First-principles data

At the DFT-LDA level, W substituting for Nb (next to 4 C and 1 N) in Nb2Cr2CN in P4mm (1 in 8) (remark: doubtful: it includes the strain energy of another functional's geometry) shows a substitution energy E_sub of 0.9 eV.
At the GGA-PBE level, Ba2O6SbV in No. 6 shows a unit-cell edge length a of 4.047 Å, a unit-cell edge length b of 6.478 Å, a lattice constant c of 7.399 Å, a crystal density of 4.834 g/cc, a mean nearest-neighbour (NN) spacing of 2.026 Å and a β (conventional cell) of 105.8 °.
According to GGA-PBEsol, CuPt-ordered GaInP2(11-20) in No. 160 (4.0 Å thick film) has an electron affinity χ of 3.7 eV.
At the GGA-PBEsol level, the (100) surface of Ti3TaNi2Al6 in P2/m (13.5 Å film) shows a mean nearest-neighbour (NN) spacing of 2.545 Å, a film thickness measured between the outermost atomic centers of 11.83 Å and a smallest interatomic separation of 2.373 Å.
According to PBE+D3, an Al_Zn center in Mg2S3Zn in No. 164 (substituted fraction x = 1/4) (remark: doubtful) has a total magnetic moment per cell of 0.327 μB and a maximum spin magnetic moment on a single atom of 0.088 μB.
According to DFT-LDA, a free-standing 2D crystal of SSeW in No. 160 (number of layers: 2) (remark: doubtful) has an ionization energy of 5.9 eV.
At the SevenNet-l3i5 (machine-learned potential) level, a neutral C vacancy (next to 6 Ta) in TiTaAlC in P-3m1 (32-atom cell, from the pure elements) shows an energy of formation of 1.9 eV.
According to GGA-PBE, a free-standing 2D crystal of S3Se3Sn2Ti has a ΔE_f of -0.6 eV/atom.